Simulation summary

Formula, Space group, Method, 5d-projected local density of states at the Fermi level per eV per lanthanum atom, 4f-projected local density of states at the Fermi level per eV per lanthanum atom, 5d-projected local density of states at the Fermi level per eV per iridium atom, 5d-projected local density of states at the Fermi level per eV per gold atom
La3IrAu, Pnma, r²SCAN, 1.10, 0.11, 0.16, 0.062